An In atom (bonded to 6 O; 2.74 Å from the defect) at interstitial H (charge -1; as a hydroxyl; nearest metals Zn at 2.3 Å, In at 2.5 Å, In at 2.6 Å, In at 2.7 Å and In at 2.9 Å) in non-crystalline InGaZnO4 formed by cooling at 270 kelvin per picosecond was studied in r²SCAN (remark: not checked against measurements; a learned potential made the glass; metals trap two of the electrons, and in HSE06 such forms are almost never as stable as charge +1; without the cell's charged background, about 0.2 eV higher per unit of positive charge; with the core hole its sign may differ), where its initial-state In 1s binding-energy shift (relative to its element's mean in the defect-free film) equals 0.25 eV and its initial-state In 1s binding-energy shift (relative to the same atom without the defect) equals 0.10 eV.
An In atom (bonded to 5 O; 2.86 Å from the defect) at interstitial H (charge +1; as a hydroxyl; nearest metals In at 2.5 Å, In at 2.5 Å, In at 2.6 Å, In at 2.7 Å and In at 2.8 Å) in a-In2O3 was studied in r²SCAN (remark: not checked against measurements; a learned potential made the glass; without the cell's charged background, about 0.2 eV higher per unit of positive charge; with the core hole its sign may differ), where its initial-state In 1s binding-energy shift (relative to its element's mean in the defect-free film) equals 0.35 eV and its initial-state In 1s binding-energy shift (relative to the same atom without the defect) equals 0.07 eV.
Within r²SCAN, an In atom (bonded to 5 O; 3.73 Å from the defect) at an O vacancy holding two H (charge +2; as one H on metal and a hydroxyl; the missing O was bonded to 3 In; nearest metals In at 1.8 Å, In at 2.3 Å, In at 2.3 Å, In at 3.2 Å and In at 3.6 Å) in amorphous In-Ga-Zn oxide (In:Ga:Zn = 10:1:1) (remark: not checked against measurements; a learned potential made the glass; without the cell's charged background, about 0.2 eV higher per unit of positive charge; with the core hole its sign may differ) is found to have an initial-state In 1s binding-energy shift (relative to its element's mean in the defect-free film) of 0.36 eV and an initial-state In 1s binding-energy shift (relative to the same atom without the defect) of 0.09 eV.